Hf4VGa3 [I4/mcm]; SevenNet-0 (machine-learned potential); elastic constant C44 16.77 GPa; Poisson's ratio (Hill average) 0.428; longitudinal speed of sound in a polycrystal 3.674 km/s; transverse speed of sound in a polycrystal 1.301 km/s; elastic Debye temperature 166.8 K
monoclinic Sc$_3$BiSe$_6$ [No. 11]; SCAN (remark: doubtful: it includes the strain energy of another functional's geometry); formation energy -1.46 eV per atom
orthorhombic BaVO$_3$Cl [No. 62], F at the O position (F$_\text{O}$) (2-fold site), on 1 of 24 sublattice sites; DFT-HSE06; substitution energy -1.04 eV
monoclinic Cd$_2$ZnSeTe$_2$ [No. 8]; r²SCAN-L; mean electron effective mass 0.09 electron masses
CrFeCo2 [I-4m2], (100) surface, 3.5 Å film; PBEsol+DMFT; computed band gap 0.00 eV
monoclinic In$_7$As$_3$Sb$_4$ [No. 12], Si at the In position (Si$_\text{In}$) (next to 1 As and 5 Sb), on 1 of 21 sublattice sites; mBEEF; density of states within about 0.4 eV of the Fermi level 0.490 states/eV per atom
monoclinic Cd$_2$Si$_2$SbPAs$_2$ [No. 5]; DFT-HSE06; computed band gap 1.34 eV
AuGeTe4, (100) film, about 10 Å thick (on the ordered crystal's own axes); rMS-RPBEl; work function 4.69 eV